compound & symmetry & case & measured & method & result \\
\hline
Mo$_{16}$FeNi$_{31}$ & No. 42 & - & - & r2SCAN meta-GGA & shear modulus G 99 GPa; Young's modulus 262 GPa \\
Mg$_6$Pt & No. 63 & - & - & r2SCAN meta-GGA & cell volume per atom 20.4 Å3/atom \\
ZnInPS & No. 160 & gap: HSE06, wavelength: 589, thickness: 500 & - & r2SCAN meta-GGA & calculated Kane parameter E$_p$ for the transition across the lowest direct bandgap 3.23 eV \\
Na2SbBr5 & C2 & - & - & r²SCAN+rVV10 & net magnetic moment μ 0.00 μB/atom \\
InSb$_{15}$Br$_{48}$ (110) surface & No. 8 & - & - & r²SCAN+rVV10 & surface energy γ 0.17 J/m^2 \\
beta-GeSe$_2$ & - & - & density = 4.39 g/cm³ (layered, α-GeS2 type); GeSe2 (phase not stated): cohesive energy = 3.14 eV per atom (heats of formation) & r²SCAN+rVV10 & density 4.34 g cm⁻³; E$_{hull}$ (compound itself excluded from the hull) 9 meV atom⁻¹; cohesive energy 3.45 eV atom⁻¹ \\
Bi$_2$SnSe$_4$ & No. 166 & - & - & r2SCAN meta-GGA & shear modulus G 17 GPa; Young's modulus 41 GPa \\
Ca$_6$Ag$_2$Al (100) surface & No. 71 & - & - & r2SCAN meta-GGA & surface energy γ 0.63 J/m^2 \\
Cs$_3$GaO$_3$ & No. 14 & - & - & r2SCAN meta-GGA & hydrogenic donor binding energy 66.1 meV; orbit radius of a donor electron in the hydrogenic model 10.5 Å; total (electronic + ionic) dielectric constant ε$_0$ for screening of a point charge 11.1 \\
GdTl$_2$ & No. 65 & - & - & r2SCAN meta-GGA & cell volume per atom 27.2 Å3/atom \\
ordered Hg$_{0.25}$Cd$_{0.75}$S & No. 215 & S-site As & - & the study of a defect (r²SCAN+rVV10, against HSE06's band edges, with one trapped carrier's self-interaction removed) & mid-gap defect formation energy in the most favourable chemical-potential limit 1.75 eV \\
K$_2$SiN$_2$ & No. 72 & - & - & r2SCAN meta-GGA & cell volume per atom 16.5 Å3/atom \\
Li$_3$Bi$_5$(PO$_4$)$_6$ & No. 1 & - & - & HSE06 hybrid DFT & calculated E$_g$ 5.65 eV \\
Re$_2$FeGe & No. 119 & - & - & r2SCAN meta-GGA & calculated E$_g$ 0.00 eV \\
tetragonal Au4 Dy1 Pd7 & P4/mmm, No. 123 & - & - & r2SCAN meta-GGA & cell volume per atom 16.5 Å3/atom \\
Ir$_7$TcN$_{16}$ & No. 1 & - & - & r2SCAN meta-GGA & heat of formation 0.30 eV atom⁻¹ \\
Gd$_3$SbO$_7$ & No. 63 & - & - & r2SCAN meta-GGA & heat of formation -3.16 eV atom⁻¹ \\
KNiSbO$_4$ & No. 8 & - & - & r²SCAN+U & max. atomic moment 1.68 Bohr magnetons; saturation magnetization 0.00 T; E(lowest non-FM order) − E(FM) -5 meV per magnetic atom \\
Hf$_3$SnC & No. 63 & - & - & DFT (PBEsol) & heat of formation -0.70 eV atom⁻¹ \\
ordered MgIn$_{0.25}$Ga$_{1.75}$SnN$_4$ (114) surface & No. 82 & - & - & r2SCAN meta-GGA & surface energy γ 1.85 J/m^2 \\
Sc$_4$Ni$_3$Ru & No. 229 & - & - & r2SCAN meta-GGA & bulk modulus K 126 GPa \\
huanzalaite (MgWO$_4$) & - & - & formation enthalpy = -345.2 kcal/mol (298 K) & r²SCAN+rVV10 & heat of formation -2.71 eV atom⁻¹ \\
tetragonal Hg1 Rb2 Sn1 Te4 & I-42m, No. 121 & - & - & HSE06+D3 & calculated smallest valence-to-conduction band separation at the same k-point 1.54 eV; calculated fundamental gap including spin–orbit effects 0.95 eV; density 6.18 g cm⁻³; E$_{hull}$ (compound itself excluded from the hull) -33 meV atom⁻¹ \\
Ti8N5 & P-4m2 & - & - & r2SCAN meta-GGA & surface energy γ of the lowest-energy face in its most stable termination at the nitrogen-rich limit 1.65 J/m^2 \\